Computed values

r²SCAN gives NiAs-type CuSn(101̄0) surface (P6₃/mmc) (remark: on (10−10), nearest to Cu and Sn) a H₂O dissociation barrier starting from the gas-phase molecule at the r2SCAN level of 0.88 eV, an activation barrier Ea for H₂O(ads) dissociation calculated with the r2SCAN functional of 1.08 eV, a H₂O dissociation TS energy (r2SCAN) of 0.88 eV and a dissociative chemisorption energy of H₂O with fragments on neighbouring sites at the r²SCAN level of 0.07 eV.
r2SCAN+U+rVV10 predicts that double perovskite Ba₂NiMoO₆ has a calculated Eg^dir of 2.84 eV and a calculated Eg (with SOC) of 2.72 eV.
r²SCAN predicts that Dy₂Zr₂O₇ (Fd3̄m) has a modulus of elasticity in shear of 99 GPa and an elastic modulus of 251 GPa.
HSE predicts that kesterite Cu₂BeSnS₄ has a calculated Eg^dir of 1.87 eV, a calculated Eg (with SOC) of 1.87 eV, a ρ of 4.28 g/cm³ and a formation energy with respect to competing phases of -6 meV atom⁻¹.
r²SCAN predicts that PdCu₄(122) surface (P4₂/m) has a work function φ of 4.84 eV.
r²SCAN predicts that Ca₅Ga₆O₁₄ (Cmc2₁) has a ρ of 4.13 g/cm³, a formation energy with respect to competing phases of 2 meV atom⁻¹ and an atomization energy per atom of 5.28 eV per atom.
r2SCAN+rVV10 gives Zr₄TiSiSb₂ (I4/mcm) a bulk elastic modulus of 130 GPa.
HSE gives ditin trioxide (R3̄) a calculated Eg of 3.22 eV.